DFT results

[WC] NaRa2O6I (Fm-3m): electron effective mass m* = 0.43 m0
[r²SCAN+D3(BJ)] Ga₂SiSe (I4̄2d): electron effective mass m* = 0.19 m0
[r²SCAN+rVV10] Ga4Te2SeS (R3m): electron effective mass m* = 0.18 m0
[LDA] titanium platinum aluminum antimonide (Ti₂Pt₂AlSb) (I4̄2d) (remark: doubtful): electron effective mass m* = 0.57 m0
[r²SCAN] yttrium scandium indium nitride (YScIn₂N₄) (P4mm): electron effective mass m* = 0.34 m0
[HSE06] ordered K₁.₅Na₀.₅ZnSe₂ (Cm): electron effective mass m* = 0.24 m0
[PBEsol] ordered Cd₀.₂Zn₀.₈S₀.₂Te₀.₈ (Imm2): electron effective mass m* = 0.09 m0
[r²SCAN+D4] Cs₃TeO₄F (P4̄3m): electron effective mass m* = 0.71 m0
[mBJ] In2SnS5 (P1): electron effective mass m* = 0.47 m0
[SCAN+rVV10] Al₇P₅As₂ (R3m): electron effective mass m* = 0.32 m0
[HSE06] MgGe₂O₅ (Cmcm): electron effective mass m* = 0.33 m0
[r²SCAN] CuGaTeS (Cc): electron effective mass m* = 0.12 m0
[PBEsol] tin lead oxide (SnPb₃O₆) (R3): electron effective mass m* = 1.51 m0
[PBEsol] ordered AuGaS₀.₅Se₁.₅ (C2): electron effective mass m* = 0.11 m0
[PBEsol] Ag₂ZnSiS₂Se₂ (Fmm2): electron effective mass m* = 0.12 m0
[PBEsol] Ba2AuO2Br (R-3m): electron effective mass m* = 0.63 m0